Calculated properties

FH$_{7}$Lu$_{8}$O$_{8}$ (R3m), at 15 GPa by PBEsol -> hole effective mass m$_{h}$* harmonically averaged over directions 1.178 m₀